r²SCAN predicts that Mg2Pb2SnS5 (C2/m) has a lattice parameter along the a axis of 6.855 Å, a b-axis lattice constant of 3.958 Å and a cell length c of 16.78 Å.
HSE06 predicts that a Ge-on-Ga substitution in SrCaPdGa (C2) (1 in every 7 substituted) has a density of electronic states g(E) within roughly 0.4 eV on either side of the Fermi level of 0.485 states/eV per atom.
HSE06 gives Zr6V5BiC2 (R3m) (middle pair) (remark: doubtful: the cells may differ in a second way, such as a distortion that only some of them made, so their differences needn't come from the stated change) a density of electronic states g(E) within roughly 0.4 eV on either side of the Fermi level of 0.675 states/eV per atom.
HSE06 predicts that the (100) surface of MgZrN2 (Pnma) (9.6 Å film) has an electron affinity χ of 1.96 eV.
PBEsol gives a neutral Mg-on-Cd antisite (site 2 of 5) in MgCd5HgTe7 (P1) (28-atom supercell, referenced to the pure elements) a defect formation enthalpy ΔH_f of -0.87 eV.
r²SCAN predicts that a neutral Sc-on-Ir antisite in L12 ScIr3 (Pm-3m) (in the scandium-rich limit, using a cell of 32 atoms) has a defect formation enthalpy ΔH_f of -1.03 eV.
HSE06 predicts that the (10-10) surface of Cs2ThI6 (P-3m1) (21.7 Å film) has an average distance from each atom to its closest neighbor of 3.282 Å, a geometric slab thickness excluding atomic radii of 19.94 Å and a shortest interatomic distance of 3.035 Å.
PBEsol+DMFT predicts that MnCr2Co6Ge3 (C2/m) has a largest lasting magnetic moment of any d shell in the paramagnetic regime of 3.380 μ_B and a maximum short-time (τ = 0) d-shell moment of 3.564 μ_B.
evGW0@PBEsol gives delafossite LaCuO2 a median of the optical transition energies of 8.009 eV.
LDA predicts that MgSc5Ni4 (P4/mmm) has a density of electronic states g(E) within roughly 0.2 eV on either side of the Fermi level of 0.753 states/eV per atom.
optPBE-vdW gives a (100) slab of Sr2HfS4 (Pbam) (18.2 Å thick film) (remark: doubtful: it includes the strain energy of another functional's geometry) a surface energy σ of 0.97 J/m2.
rMS-RPBEl gives a Br-on-I substitution (site 1 of 2) in Y7RuI12 (R-3) (1 in every 24 substituted) (remark: doubtful: it includes the strain energy of another functional's geometry) a ΔE_sub of -0.46 eV.